According to DFT-HSE06, the (Ge_Si–S_O) defect complex in low quartz (silicon dioxide) has a binding energy Eb ((Ge_Si-S_O)• formed from Ge_Si× + S_O•, positive if bound) of 0.45 eV, a binding energy Eb ((Ge_Si-S_O)× formed from Ge_Si× + S_O×, positive if bound) of 0.66 eV and a binding energy Eb ((Ge_Si-S_O)′ formed from Ge_Si′ + S_O×, positive if bound) of 1.03 eV.
At the r2SCAN+rVV10 level, C₃H₅AgOS₂ [#14] shows a nearest-neighbour bond length d(H–C) of 1.09 Å, a nearest-neighbour bond length d(C–O) of 1.33 Å, a nearest-neighbour bond length d(C–S) of 1.70 Å and a nearest-neighbour bond length d(Ag–S) of 2.51 Å.